Calculations on monoclinic BaPt2GeSb (space group P2_1/m) with r²SCAN yield a ρλ product along the least favorable axis of 39.4 ×10⁻¹⁶ Ω m². Calculations on La3Ir7Cu2 (space group R-3m) with r²SCAN yield a density of electronic states at ε_F of 0.60 per eV per atom. With r²SCAN, we obtain for HfFeRh4Zn2 (space group P4/mmm) an electric field gradient V_zz at Hf of 0.34 ×10²¹ V/m², a Hf quadrupolar asymmetry parameter η_Q of 0.00, a magnitude of C_Q(Hf) of 27.4 MHz, a frequency of the uppermost Hf NQR line of 5.87 MHz, an electric field gradient V_zz at Fe of 0.09 ×10²¹ V/m² and a Fe quadrupolar asymmetry parameter η_Q of 0.00. With r2SCAN+rVV10, we obtain for monoclinic ordered CoSe1.5S0.5 (space group C2/m) a Co 3d projected DOS at the Fermi level (states/eV per Co atom) of 0.71, a Se 4p projected DOS at the Fermi level (states/eV per Se atom) of 0.48 and a S 3p projected DOS at the Fermi level (states/eV per S atom) of 0.48.